- hexagonal Ti₄BiN₂S (P6̄m2, #187), (112̄0) facet, 8.0 Å film: WC work function 3.55 eV
- Ti2Nb2CN3 (P4mm), (110) surface, 6.5 Å film: N12 density of states within about 0.2 eV of the Fermi level 0.453 states/eV per atom
- CaZnGa3 (I4mm): OFR2 density of states within about 0.2 eV of the Fermi level 0.212 states/eV per atom
- cubic CoCuAl₂ (Fm3̄m, #225), neutral V_Co defect, 32-atom cell, from the pure elements: HSE (remark: doubtful: it includes the strain energy of another functional's geometry) formation energy 0.02 eV
- tetragonal ordered AlP₀.₂₅As₀.₂₅Sb₀.₅ (I4̄, #82), Pb_Al defect, 1 in 16: r²SCAN computed widest gap near the Fermi level 0.546 eV, computed gap between filled and empty levels 0.000 eV
- tetragonal NbNiAl₂ (P4/mmm, #123), Si_Al defect, 1 in 16: r²SCAN lattice constant a 2.855 Å, lattice constant c 6.899 Å, mean distance from the doped site to its 4 nearest neighbours 2.388 Å, change in volume per atom -0.576 %
- monoclinic ordered Si₀.₅Ge₀.₃Sn₀.₂ (Cm, #8), neutral V_Si defect (site 1 of 5), 30-atom cell: GGA-PBEsol computed gap between filled and empty levels 0.000 eV
- rhombohedral AgSn₂TeSe₃ (R3̄m, #166): optPBE-vdW density of states within about 0.4 eV of the Fermi level 0.426 states/eV per atom
- MnFeAs (P-62m), Ge substituting for As (next to 6 Fe and 3 Mn), 1 in 9: GGA-PBEsol substitution energy 0.03 eV
- orthorhombic ordered InP₀.₇₅As₀.₂₅ (I2₁2₁2₁, #24): r²SCAN formation energy -0.38 eV per atom
- Sc4Rh5In (P4/mmm), neutral Sc-on-Rh antisite (next to 8 Sc), 40-atom cell, from the pure elements: GGA-PBEsol formation energy 2.92 eV
- trigonal ZrTa₇C₄ (P3m1, #156): HSE formation energy -0.77 eV per atom
- orthorhombic SrMg₂O₃ (Immm, #71), (100) facet, 5.0 Å film: HSE computed band gap 2.73 eV
- rhombohedral Ti₃Mo₂ (R3̄m, #166), (0001) facet, 18.3 Å film: r²SCAN work function 3.70 eV
- monoclinic Sc₄InAl₂N₇ (Cm, #8), neutral V_N defect (site 3 of 7), 42-atom cell, from the pure elements: r2SCAN+rVV10 formation energy 4.53 eV
- monoclinic Ca₂GeS₄ (P2₁, #4), neutral V_S defect (site 1 of 4), 28-atom cell: GGA-PBEsol computed widest gap near the Fermi level 2.031 eV, computed gap between filled and empty levels 2.031 eV